Within r²SCAN, monoclinic Cr<sub>2</sub>Rb<sub>2</sub>O<sub>7</sub> (P2<sub>1</sub>/c, No. 14) is found to have a calculated energy gap of 3.13 eV.

Within r²SCAN+rVV10, Cs2TlMgCl5 (Immm) is found to have an average electron effective mass of 1.20 mₑ.